clean GaN(0001) 2x2, Ga adatom model, reaction GeH4(g) → GeH3* + H* (dissociative adsorption; GeH3 goes to the Ga rest atom and H to the Ga adatom) at an adatom and the nearest rest atom (bare Ga and bare Ga), 1.05 nm² simulation cell
functional: HSE06-D3(BJ)//r²SCAN+rVV10
remark: r2SCAN+rVV10 missed its lab check on barriers
activation energy with respect to the adsorbed reactant: 0.58 eV
apparent barrier referenced to separated reactants: -0.09 eV
activation energy for the back reaction: 1.80 eV
overall energy barrier (largest rise from any state to a later one): 0.58 eV

a-SiO2 with OH:Si = 1:6 (Si36O75H6 cell), reaction Si-O + H2O → Si-OH + H-O of one molecule with one Si-O bond, at one 1.62 Å bond picked for a low product, with the attacked Si bonded to 4 O, and the leaving O to 2 Si at an angle of 152° to the bond, at the transition state
functional: r²SCAN+rVV10
remark: the glass is a bond-switching model
net atomic charge on the attacked Si (Bader): 3.25 e
QTAIM charge of the leaving O atom: -1.55 e
q_Bader(O of the molecule): -1.42 e
q_Bader(transferred H): 0.64 e

reaction of the F⁻ anion with Ga(OH)F(H2O)–OGa(OH)2(H2O) (model compound for Ga2O3) that cleaves the Ga–O linkage in water, 3 additional explicit water molecules, 1 M etchant, pathway in which the metal first binds the incoming group
functional: PBE0-D3(BJ)/SMD//B3LYP-D4
remark: this method missed its lab check; the metal has fewer neighbors than in many solids, so may react far more easily than its film; the metal may hold too few waters; ωB97M-V's barriers on metals are below measured ones; forms with a further bridge, which can be much lower, were left out
ΔG‡ at 25 °C (maximum rise in G from the reactants or any prior minimum): 19.8 kJ mol⁻¹
log₁₀(k_TST/s⁻¹) per bond (25 °C, [etchant] = 1 M): 9.3

surface-hydroxylated bixbyite-structured In2O3(111) bearing 3.4 bridge-bonded OH per nm², C atom (in C2H5S; bonded to 3 H and C) of reacted EtSH (split into C2H5S (on In) and H (on O)), adsorption density 0.56 nm⁻²
functional: r²SCAN on r²SCAN+rVV10 geometries
remark: other products may be lower
C Bader charge (ground state): 0.06 e
QTAIM charge of C in the presence of the core hole, including the hole's charge: -1.06 e
screening electrons gained by the adsorbate with the core hole (Bader count, which overstates charge transfer): 0.17

gaseous GeH(NMe2)2⁺, singlet, cation of: bis(dimethylamido)hydridogermanium
functional: ωB97X-D3(BJ)
centre-to-ligand Ge–H distance: 1.516 Å
centre-to-ligand Ge–N distance: 1.746 Å
smallest angle between Ge–H and Ge–N bonds at the same Ge atom: 117 °
θ_max(H–Ge–N): 118 °
N-Ge-N bond angle: 125 °

zinc-blende Si0.5Ge0.5 [F-43m, no. 216], vacancy-F pair (V_Ge–F_i), an ordered alloy, charge -1, spin 1, about Cs symmetry, nucleus: Si with 4 Ge at 2.40 to 2.41 Å, 2.41 Å from the atom with the most spin, mean of 2 alike
functional: PBEsol on HSE06 geometries
remark: the isotropic part lacks core polarization
²⁹Si a_iso: -7.89 MHz
b(²⁹Si) (A∥ = a + 2b): -2.46 MHz

a-In–Ga–Zn–O with cation ratio In:Ga:Zn = 3:2:1, In atom (bonded to 5 O at 2.09 to 2.23 Å), non-defective cell, melt-quench realization 1
functional: DFT (r2SCAN)
remark: such values missed their lab check, which had only other elements; a learned potential made the glass
¹¹⁵In NMR quadrupolar coupling parameter C_Q: 285 MHz
EFG asymmetry parameter η: 0.19

isolated Rh adatom at an Bi-alloyed A-type step edge on Rh(111) (Bi in alternate edge sites)
functional: transition-state theory on RPBE with PBEsol's prefactor
remark: the same calculation in r2SCAN+rVV10 missed its lab check on barriers; the adatom is metastable, as it's lower once it enters or rearranges the surface; the added element's arrangement is assumed; the prefactor is assumed, and may be tenfold off
exchange rate per path for step descent at 25 °C: 3.6e+08 s⁻¹
exchange rate per path for step descent at 100 °C: 2e+09 s⁻¹
exchange rate per path for step descent at 250 °C: 1.4e+10 s⁻¹
exchange rate per path for step descent at 400 °C: 4.2e+10 s⁻¹

nitrogen substituting for oxygen in amorphous InGaZnO4, oxygen position formerly bound to one gallium (1.82 Å) and two indium atoms (2.10, 2.11 Å)
functional: HISS
remark: a learned potential made the glass; not checked against measurements, and a related check on crystals missed; a single hole may be bound too weakly; one site in one model
effective correlation energy U: 1.40 eV

clean cubic TaN(100) in a distorted geometry, C atom (bonded to O and 2 C) of intact adsorbed hexafluoroacetylacetone (enol), adsorption density 0.65 nm⁻²
functional: r²SCAN ΔSCF on r²SCAN+rVV10 geometries
remark: not checked against measurements; the thin slab distorts; the surface is metastable, as it has a lower form; the slab is probably too thin, so it may be 0.4 eV off
core-level C 1s binding-energy shift (relative to C bonded to O and 2 C in gaseous Hhfac, 1.23, 1.43 and 1.54 Å from its heavy neighbours, after adding the adsorbate-free surface's work function): -4.66 eV
initial-state part of the C 1s shift (relative to C bonded to O and 2 C in gaseous Hhfac, 1.23, 1.43 and 1.54 Å from its heavy neighbours, after adding the adsorbate-free surface's work function): -1.41 eV
final-state (screening) part of the C 1s shift (relative to C bonded to O and 2 C in gaseous Hhfac, 1.23, 1.43 and 1.54 Å from its heavy neighbours, after adding the adsorbate-free surface's work function): -3.25 eV

the second intermediate in the aqueous cleavage of the Al-N bond of Al(OH)2(H2O)-NHAl(OH)2(H2O) (a cluster model of AlN) by HF2⁻, 3 further explicit waters, etchant at 1 mol/L, a path on which the metal first binds the new group; at this point: with the bond whole and a new group other than water on the metal
functional: B3LYP-D4/C-PCM
distance between the central Al and the leaving N: 1.941 Å

gas-phase oxidative addition Ru(chd)(CO)2 + NH3 → RuH(NH2)(chd)(CO)2, chd: 1,3-cyclohexadiene
functional: ωB97X-D3(BJ)
entropy of activation at 298 K and 1 bar (singlet pathway, from separated reactants): -153.3 J/(mol K)
zero-point energy correction to the activation enthalpy from separated reactants (singlet pathway): -3.2 kJ mol⁻¹

β-Si3N4 [P63/m], Cr migration by the interstitial mechanism, path: the lowest for long-range travel along one line, charge +2
functional: DFT (PBEsol)
remark: not checked against measurements
migration energy ΔE_m: 0.31 eV
pressure derivative of the migration barrier, dE_m/dP: 0.6 Å³

α-cristobalite SiO2(101) with single silanols (one OH per surface Si) at 4.9 per nm², reaction O-H* + SiH2(NHtBu)2 → O-SiH2(NHtBu)* + tBuNH2 (first ligand exchange), 1.63 nm² simulation cell
functional: ωB97M-V//r²SCAN+rVV10 with a CCSD(T) cluster correction
remark: not checked against measurements
pre-reaction adsorption energy, negative when bound: -1.13 eV
reaction energy from separated reactants to separated products: -1.21 eV
reaction energy from separated reactants to adsorbed products, before desorption: -1.73 eV
desorption energy of the volatile product: 0.52 eV

amorphous In-Ga-Zn oxide (In:Ga:Zn = 1:3:2), In atom (bonded to 6 O at 2.11 to 2.37 Å), defect-free, quenched sample 4
functional: r²SCAN with semicore states
remark: such values missed their lab check, which had only other elements; a learned potential made the glass
¹¹⁵In NMR quadrupolar coupling parameter C_Q: -263 MHz

H/Ge(110) surface, H-covered everywhere but the reaction site, reaction BH3(g) → BH2* + H* (dissociative adsorption) at two bonded surface atoms (bare Ge and bare Ge), 1.36 nm² simulation cell
functional: r²SCAN+rVV10
remark: not checked against measurements
pre-reaction adsorption energy, negative when bound: -1.20 eV
E_rxn (product vs. separated reactants): -1.42 eV

the reaction CH3CH(CH3)CH3* → CH3C(CH3)CH3* + H* on Al-terminated RuAl(100)
functional: r²SCAN+rVV10//rev-vdW-DF2
remark: the same calculation in rev-vdW-DF2 missed its lab check
forward activation barrier from the adsorbed reactant: 1.61 eV
transition-state energy referenced to the vapour-phase reactant: 1.23 eV

a-In–Ga–Zn–O with cation ratio In:Ga:Zn = 1:1:2, O atom (bonded to 1 In, 1 Ga and 1 Zn; 3.69 Å from the defect) at interstitial H (charge -1; as a hydroxyl; nearest metals Ga at 2.5 Å, Zn at 2.8 Å, In at 2.9 Å, Ga at 3.0 Å and Zn at 3.3 Å)
functional: HSE06 on r²SCAN geometries
remark: such values missed their lab check; a learned potential made the glass; metals trap two of the electrons, and in HSE06 such forms are almost never as stable as charge +1; includes a lasting rearrangement of the glass; the sign means little, as η is near 1
¹⁷O quadrupole coupling C_Q (eQV_zz/h): -5.42 MHz

Cu2O(100) with 5.6 bridging OH/nm² (model of native copper oxide), tetrakis(dimethylamido)hafnium adsorbed on a full inhibitor layer of bis(dimethylamino)dimethylsilane (bound by SiMe2(NMe2)2 + H* → SiC4H12N* + C2H7N; 1.4 per nm²), less one molecule per cell,, supercell area 1.43 nm², p_gas = 10 Pa
functional: transition-state theory on r²SCAN+rVV10
remark: not checked against measurements; with estimated vibrations
log10 θ_eq of the intact molecule at 250 °C, neglecting reactions: -4.3

the reaction SiI* → I* + Si* on Mo(110)
functional: r²SCAN+rVV10//rev-vdW-DF2
remark: not checked against measurements
ΔE of reaction with adsorbates at infinite separation: -1.37 eV

iridium (Ir) [Fm-3m, no. 225], substitutional Co solute on the Ir site at a coherent (111) twin boundary
functional: RPBE on r²SCAN geometries
remark: not checked against measurements
ΔE_seg (site adjacent to the fault plane, nearest position, negative = segregation favored): -0.111 eV

dissociation of adsorbed (CH3)3CNH2 into adsorbed (CH3)3CNH and H on the N/Ti-terminated TiN(100) surface
functional: RPBE//rev-vdW-DF2
forward activation barrier from the adsorbed reactant: 1.14 eV
transition-state energy referenced to the vapour-phase reactant: 1.04 eV

Si(111):H, one H on each top Si atom, after substituting F for 2.6 H per nm², reaction H(surface) + HF(g) → F(surface) + H2(g), in-plane supercell area: 1.15 nm2
functional: HSE06//r²SCAN+rVV10
remark: r2SCAN+rVV10 missed its lab check on metals
mean energy change of the reaction on going from zero to this coverage: -0.82 eV
incremental reaction energy, averaged from 0.9 per nm² up to this coverage: -0.81 eV

CH2CHCC on Al/Rh-terminated RhAl(110)
functional: rev-vdW-DF2
d(C_ads–Al_surf), shortest: 1.93 Å
d(C_ads–Rh_surf), shortest: 2.19 Å
longest C-C bond length in the adsorbate: 1.44 Å
maximum C–H bond distance in the adsorbate: 1.10 Å

aluminum nitride (AlN), interstitial C, charge +4, atom: Al with 4 N at 1.79 to 1.96 Å and 1 C at 2.20 Å, 2.2 Å from the defect
functional: r²SCAN ΔSCF
remark: such values missed their lab check, which had only other elements
Al 2p core-level shift relative to the perfect crystal: 2.67 eV
initial-state Al 2p binding-energy shift with respect to the pristine crystal: 2.67 eV
ΔE_B(Al 2p) due to final-state effects (vs. the pristine host): 0.00 eV

Cr(C5H7O2)3 at the bare Cu(111) surface, molecularly adsorbed at 0.67 per nm²
functional: r²SCAN+rVV10
remark: partly dissociated, with a bond stretched by over 18%
total Bader charge summed over the adsorbate atoms, net of nuclear charge: -0.42 e
adsorption-induced work function change: -1.72 eV
unsigned net spin moment of the adsorbate by Hirshfeld population analysis: 3.13 Bohr magnetons

polar orthorhombic (space group No. 29) HfO2 co-substituted with Al (12.5% of cation sites) and Ce (6.25% of cation sites) plus compensating O-site vacancies (3.12% of O sites), fully relaxed, single Hf26Al4Ce2O62 SQS
functional: DFT (LDA)
remark: not checked against measurements
unit-cell dimension a: 5.181 Å
b-axis length: 4.937 Å
c-axis length: 5.004 Å

gas-phase reaction SbCl2(NHMe) → SbCl2 + NHMe
functional: a collision-limit estimate on ωB97M(2)//PBE0-D3(BJ)
remark: not checked against measurements
upper-bound log10 k(p→∞) at 200 °C, with k in s⁻¹: -10.6
upper-bound log10 k(p→∞) at 300 °C, with k in s⁻¹: -5.5
upper-bound log10 k(p→∞) at 400 °C, with k in s⁻¹: -1.9

gaseous Mo(EtCp)H2⁺, triplet, rearranged, cation of: (ethylcyclopentadienyl)dihydridomolybdenum
functional: B2GP-PLYP-D3(BJ)//ωB97X-D3(BJ)
E_el(S = 0) − E_el(S = 1): 0.13 eV
electronic energy of the quintet relative to the triplet: 0.37 eV

gas-phase ion-pair formation e⁻ + Ga(tBu)3 → Ga(tBu)2⁻ + tBu⁺ + e⁻
functional: ωB97M-V//ωB97X-D3(BJ)
remark: not checked against measurements
thermochemical threshold E_th(0 K): 7.99 eV

gas-phase reaction BCl3(AsH3) → BCl3 + AsH3
functional: PBE0-D3(BJ)
r(B-As), leaving ligand, reactant geometry: 2.153 Å
total bond order to the leaving ligand (Wiberg-Mayer analysis): 0.74
compliance-based force constant of the bond that breaks: 70 N/m
Σq_Bader over the atoms of the leaving ligand, reactant state: 0.28 e
non-ZPE-corrected dissociation energy to fragments in their unrelaxed geometries: 104 kJ mol⁻¹

amorphous HfO2 surface with an OH density of 6.7 nm⁻², reaction [C2H3O2]* + Ru(tmm)(CO)3 → [C2H3O2]Ru(tmm)(CO)2* + CO (Ru(tmm)(CO)3 = tricarbonyl(trimethylenemethane)ruthenium) at a full inhibitor layer of acetic acid (bound by AcOH + OH* → C2H3O2* + H2O; 6.7 per nm²), less one molecule per cell,, 1.19 nm² periodic slab model
functional: HSE06-D3(BJ)//r²SCAN+rVV10
remark: not checked against measurements; one patch of a glass that a learned potential made
reaction energy from the separated reactants to the adsorbed products: 0.49 eV
reaction energy from the separated reactants to the separated products: 0.69 eV